First-principles data

r2SCAN + Boltzmann transport with electron-phonon scattering run on BaSi (Cmcm), c < a < b setting (remark: this method missed its lab check on Hall coefficients for a constant mean free path; so anisotropic that a polycrystal's value can lie far from the mean; the functionals disagree on the Hall coefficient's sign) finished: weak-field ordinary Hall coefficient at 295 K with the magnetic field along the a axis = -33.3 ×10⁻¹⁰ m³/C, ordinary Hall coefficient R0 at 295 K in a weak field parallel to b (negative for electron-like carriers) = 102 ×10⁻¹⁰ m³/C, ordinary weak-field Hall coefficient at 295 K with the field along the c axis (negative for electron-like carriers) = -27.6 ×10⁻¹⁰ m³/C, orientation-averaged normal Hall coefficient at 295 K (low field, negative for n-type conduction) = 13.6 ×10⁻¹⁰ m³/C, lattice-scattering-limited Hall mobility at 295 K based on averages over directions = 20 cm²/Vs
LAK + Boltzmann transport with a constant mean free path run on LiSr2Ge3 (Fddd), structure optimized with r2SCAN, axes chosen so that c > b > a (remark: the same calculation in r2SCAN missed its lab check; its Fermi surface is small, so slight doping could change this greatly; so anisotropic that a polycrystal's value can lie far from the mean) finished: weak-field ordinary Hall coefficient at 295 K with the magnetic field along the a axis = 125 ×10⁻¹⁰ m³/C, ordinary Hall coefficient R0 at 295 K in a weak field parallel to b (negative for electron-like carriers) = 69.8 ×10⁻¹⁰ m³/C, ordinary weak-field Hall coefficient at 295 K with the field along the c axis (negative for electron-like carriers) = -139 ×10⁻¹⁰ m³/C, orientation-averaged normal Hall coefficient at 295 K (low field, negative for n-type conduction) = 18.7 ×10⁻¹⁰ m³/C
LAK + Boltzmann transport with a constant relaxation time run on fcc Cu, r2SCAN-relaxed structure (remark: the same calculation in r2SCAN missed its lab check on Hall coefficients for a constant mean free path) finished: normal Hall coefficient at 295 K (low field, negative for n-type conduction) = -0.444 ×10⁻¹⁰ m³/C
r2SCAN + spin-orbit coupling + Boltzmann transport with a constant relaxation time run on Pt3Ge2 (Cmcm), r²SCAN geometry, a < c < b setting (remark: the same calculation in r2SCAN missed its lab check on Hall coefficients for a constant mean free path; a component's sign depends on the scattering that is assumed) finished: weak-field ordinary Hall coefficient at 295 K with the magnetic field along the a axis = -1.17 ×10⁻¹⁰ m³/C, ordinary Hall coefficient R0 at 295 K in a weak field parallel to b (negative for electron-like carriers) = -1.79 ×10⁻¹⁰ m³/C, ordinary weak-field Hall coefficient at 295 K with the field along the c axis (negative for electron-like carriers) = 0.014 ×10⁻¹⁰ m³/C, orientation-averaged normal Hall coefficient at 295 K (low field, negative for n-type conduction) = -0.980 ×10⁻¹⁰ m³/C
PBEsol + Boltzmann transport with a constant mean free path run on MgCu4In (F-43m), r2SCAN-relaxed structure (remark: the same calculation in r2SCAN missed its lab check; the mean Hall coefficient's sign depends on the scattering that is assumed) finished: normal Hall coefficient at 295 K (low field, negative for n-type conduction) = 0.593 ×10⁻¹⁰ m³/C
LAK + Boltzmann transport with a constant relaxation time run on LuAg2 (I4/mmm), r2SCAN-relaxed structure (remark: the same calculation in r2SCAN missed its lab check on Hall coefficients for a constant mean free path) finished: weak-field ordinary Hall coefficient at 295 K with the magnetic field along the a axis = -3.50 ×10⁻¹⁰ m³/C, ordinary weak-field Hall coefficient at 295 K with the field along the c axis (negative for electron-like carriers) = 0.701 ×10⁻¹⁰ m³/C, orientation-averaged normal Hall coefficient at 295 K (low field, negative for n-type conduction) = -2.10 ×10⁻¹⁰ m³/C
PBEsol + Boltzmann transport with electron-phonon scattering run on Ti2Rh (I4/mmm) (remark: the same calculation in r2SCAN missed its lab check on Hall coefficients for a constant mean free path) finished: weak-field ordinary Hall coefficient at 295 K with the magnetic field along the a axis = -0.009 ×10⁻¹⁰ m³/C, ordinary weak-field Hall coefficient at 295 K with the field along the c axis (negative for electron-like carriers) = 4.39 ×10⁻¹⁰ m³/C, orientation-averaged normal Hall coefficient at 295 K (low field, negative for n-type conduction) = 1.46 ×10⁻¹⁰ m³/C, lattice-scattering-limited Hall mobility at 295 K based on averages over directions = 15 cm²/Vs
HSE06 + Boltzmann transport with a constant mean free path run on YIr3B2 (P6/mmm), r2SCAN-relaxed structure (remark: the same calculation in r2SCAN missed its lab check; so anisotropic that a polycrystal's value can lie far from the mean) finished: weak-field ordinary Hall coefficient at 295 K with the magnetic field along the a axis = 2.05 ×10⁻¹⁰ m³/C, ordinary weak-field Hall coefficient at 295 K with the field along the c axis (negative for electron-like carriers) = -0.892 ×10⁻¹⁰ m³/C, orientation-averaged normal Hall coefficient at 295 K (low field, negative for n-type conduction) = 1.07 ×10⁻¹⁰ m³/C
r2SCAN + spin-orbit coupling + Boltzmann transport with a constant relaxation time run on LuCuSn (P63/mmc), r2SCAN-relaxed structure (remark: the same calculation in r2SCAN missed its lab check on Hall coefficients for a constant mean free path; the mean Hall coefficient's sign depends on the scattering that is assumed) finished: weak-field ordinary Hall coefficient at 295 K with the magnetic field along the a axis = 1.10 ×10⁻¹⁰ m³/C, ordinary weak-field Hall coefficient at 295 K with the field along the c axis (negative for electron-like carriers) = 2.85 ×10⁻¹⁰ m³/C, orientation-averaged normal Hall coefficient at 295 K (low field, negative for n-type conduction) = 1.69 ×10⁻¹⁰ m³/C
r2SCAN + spin-orbit coupling + Boltzmann transport with a constant relaxation time run on YAuSi (P63/mmc), r2SCAN-relaxed structure (remark: the same calculation in r2SCAN missed its lab check on Hall coefficients for a constant mean free path; the mean Hall coefficient's sign depends on the scattering that is assumed) finished: weak-field ordinary Hall coefficient at 295 K with the magnetic field along the a axis = 0.711 ×10⁻¹⁰ m³/C, ordinary weak-field Hall coefficient at 295 K with the field along the c axis (negative for electron-like carriers) = 16.0 ×10⁻¹⁰ m³/C, orientation-averaged normal Hall coefficient at 295 K (low field, negative for n-type conduction) = 5.82 ×10⁻¹⁰ m³/C
r2SCAN + spin-orbit coupling + Boltzmann transport with a constant mean free path run on YSn2 (Cmcm), geometry optimized at the r²SCAN level, axis convention c < a < b (remark: the same calculation in r2SCAN missed its lab check; the mean Hall coefficient's sign depends on the scattering that is assumed) finished: weak-field ordinary Hall coefficient at 295 K with the magnetic field along the a axis = 0.439 ×10⁻¹⁰ m³/C, ordinary Hall coefficient R0 at 295 K in a weak field parallel to b (negative for electron-like carriers) = 0.543 ×10⁻¹⁰ m³/C, ordinary weak-field Hall coefficient at 295 K with the field along the c axis (negative for electron-like carriers) = 0.702 ×10⁻¹⁰ m³/C, orientation-averaged normal Hall coefficient at 295 K (low field, negative for n-type conduction) = 0.561 ×10⁻¹⁰ m³/C
r2SCAN + Boltzmann transport with a constant mean free path run on BaCdGe (P63/mmc), r2SCAN structure (remark: this method missed its lab check; its Fermi surface is small, so slight doping could change this greatly; the mean Hall coefficient's sign depends on the scattering that is assumed; the bands' parts of the mean Hall coefficient nearly cancel, so unequal scattering could change even its sign; so anisotropic that a polycrystal's value can lie far from the mean) finished: weak-field ordinary Hall coefficient at 295 K with the magnetic field along the a axis = -96.0 ×10⁻¹⁰ m³/C, ordinary weak-field Hall coefficient at 295 K with the field along the c axis (negative for electron-like carriers) = 57.0 ×10⁻¹⁰ m³/C, orientation-averaged normal Hall coefficient at 295 K (low field, negative for n-type conduction) = -45.0 ×10⁻¹⁰ m³/C
LAK + Boltzmann transport with a constant relaxation time run on γ-MgAgSb, r2SCAN-relaxed structure (remark: the same calculation in r2SCAN missed its lab check on Hall coefficients for a constant mean free path; without dispersion, so weakly bound layers or chains may lie too far apart; the mean Hall coefficient's sign depends on the scattering that is assumed) finished: normal Hall coefficient at 295 K (low field, negative for n-type conduction) = -2.62 ×10⁻¹⁰ m³/C
r2SCAN + spin-orbit coupling + Boltzmann transport with a constant relaxation time run on YAu2Si2 (I4/mmm), r2SCAN-relaxed structure (remark: the same calculation in r2SCAN missed its lab check on Hall coefficients for a constant mean free path) finished: weak-field ordinary Hall coefficient at 295 K with the magnetic field along the a axis = 1.93 ×10⁻¹⁰ m³/C, ordinary weak-field Hall coefficient at 295 K with the field along the c axis (negative for electron-like carriers) = 0.779 ×10⁻¹⁰ m³/C, orientation-averaged normal Hall coefficient at 295 K (low field, negative for n-type conduction) = 1.54 ×10⁻¹⁰ m³/C
r2SCAN + Boltzmann transport with a constant relaxation time run on PtBi2 (Pbca), structure optimized with r2SCAN, axes chosen so that c > b > a (remark: this method missed its lab check on Hall coefficients for a constant mean free path; without dispersion, so weakly bound layers or chains may lie too far apart) finished: weak-field ordinary Hall coefficient at 295 K with the magnetic field along the a axis = -10.5 ×10⁻¹⁰ m³/C, ordinary Hall coefficient R0 at 295 K in a weak field parallel to b (negative for electron-like carriers) = -18.9 ×10⁻¹⁰ m³/C, ordinary weak-field Hall coefficient at 295 K with the field along the c axis (negative for electron-like carriers) = -10.3 ×10⁻¹⁰ m³/C, orientation-averaged normal Hall coefficient at 295 K (low field, negative for n-type conduction) = -13.2 ×10⁻¹⁰ m³/C
r2SCAN + spin-orbit coupling + Boltzmann transport with a constant mean free path run on AuSn2 (Pbca), structure optimized with r2SCAN, axes chosen so that c > b > a (remark: the same calculation in r2SCAN missed its lab check; the mean Hall coefficient's sign depends on the scattering that is assumed) finished: weak-field ordinary Hall coefficient at 295 K with the magnetic field along the a axis = 11.6 ×10⁻¹⁰ m³/C, ordinary Hall coefficient R0 at 295 K in a weak field parallel to b (negative for electron-like carriers) = 4.27 ×10⁻¹⁰ m³/C, ordinary weak-field Hall coefficient at 295 K with the field along the c axis (negative for electron-like carriers) = -10.1 ×10⁻¹⁰ m³/C, orientation-averaged normal Hall coefficient at 295 K (low field, negative for n-type conduction) = 1.92 ×10⁻¹⁰ m³/C